Simulation summary

With transition-state theory on ωB97M-V//r2SCAN+rVV10, we obtain for the reaction O-H* + SiH2(NEt2)2 → O-SiH2(NEt2)* + HNEt2 (SiH2(NEt2)2 = bis(diethylamino)silane) on amorphous SiO2 with 4.1 OH per 100 Å² of surface (1.45 nm² slab cell, gas phase at 10 Pa) (remark: not checked against measurements; one patch of a glass that a learned potential made; the reference surface relaxed to a lower form; the slab has a lower form) a log10[k_des(product) (s⁻¹)] at 250 °C of 12.5.
With transition-state theory on r2SCAN+rVV10, we obtain for the reaction N-H* + Ru(EtCp)2 → N-Ru(EtCp)* + EtCpH (Ru(EtCp)2 = bis(ethylcyclopentadienyl)ruthenium) at a full inhibitor layer of hexafluoroacetylacetone (enol) (bound by Hhfac + NH2* → C5HO2F6* + NH3; 1.7 per nm²) on amorphous Si3N4 with 4.3 NH2 and 4.3 NH per nm² (1.16 nm² cell, gas at 10 Pa) (remark: not checked against measurements; its edge-sharing tetrahedra may be unusually reactive; one patch of a glass that a learned potential made; the slab has a lower form; with estimated vibrations) a log10[k_des(product) (s⁻¹)] at 250 °C of 5.8 and a log10 of the reaction probability per surface collision at 250 °C of -32.5.